Simulation summary

Interstitial He in MgSnN2 [Pna21] was studied in r²SCAN, where its He–host binding energy for a single guest atom equals -1.20 eV, its V(host + one He atom) − V(host) equals 3.2 Å^3 and its M_tot(host cell + one He atom) − M_tot(host cell) equals 0.00 Bohr magnetons.